Simulation summary

At the r2SCAN+U level, MgMnTi2O6 [R3] shows a mass density of 4.26 g cm⁻³ and an energy relative to competing phases of 3 meV atom⁻¹.

At the r2SCAN meta-GGA level, a (010) slab of orthorhombic EuAuHg₂ [Cmcm] shows a vacuum work function of 3.70 eV.

At the HSE06 hybrid DFT level, orthorhombic RaTi₂O₅ [Pnma] shows a calculated bandgap of 4.99 eV.

At the r2SCAN meta-GGA level, the (201) surface of Pd6SnSb [P4/mmm] shows a meta-GGA (r2SCAN) adsorption energy for *O of 1.484 eV, a r2SCAN Ead(OOH) of 4.01 eV and an E_ads(O) − E_ads(OOH) (r²SCAN) of -2.53 eV.

At the r2SCAN+rVV10 level, BaBi2O4 [C2/m] shows a volume of 18.9 Å^3/atom.

At the r2SCAN meta-GGA level, a (310) slab of Zn₂SiO₄-III [Pnma] shows a surface energy σ of 0.91 J m⁻².

According to HSE06 hybrid DFT, monoclinic Zn₈AsP₇Se₈S₁₆ [Cm] has a calculated bandgap of 2.63 eV.

According to r2SCAN meta-GGA, a (120) slab of orthorhombic AgNiPd₂O₆ [Cmmm] has a surface energy σ of 1.48 J m⁻².